Simulation summary

Compound	Symmetry	Functional	Formation enthalpy [eV per atom]
OF2 (oxygen difluoride)	#41	PBE0	0.06
LiNb2O4	#164	DFT (r2SCAN)	-2.53
TlNbO3 (thallium niobate)	#160	DFT (r2SCAN)	-2.26
Pb4HfTi3O12	R-3m	hybrid DFT (HSE06)	-2.21
Mg3As2I12	#147	hybrid DFT (HSE06)	-0.74
In2S (indium(I) sulfide)	#164	hybrid DFT (HSE06)	-0.30
La2CuSbS5	#62	r²SCAN+rVV10	-1.52
PtSiS	#61	hybrid DFT (HSE06)	-0.84